| Compound | Symmetry | System | Theory | Result |
|---|---|---|---|---|
| Br1 Cl2 Na3 | P6̄m2, no. 187 | (0001) in-plane biaxial strain of +1.5% | PBEsol | wavenumber of the lowest-lying optical phonon at the Brillouin zone centre (negative if imaginary) 57.20 cm^-1; average high-frequency dielectric constant 2.665 |
| Cu1 Ni1 Zn2 | Pmmm, no. 47 | (010) in-plane biaxial strain of +2.4% | AM05 | D(E) averaged from about 0.2 eV below to about 0.2 eV above EF 0.392 states/eV per atom; average Fermi velocity 6.826 10⁵ m/s; total energy per atom referenced to zero strain 2.500 meV atom⁻¹; average in-plane stress (tensile positive) 0.816 GPa |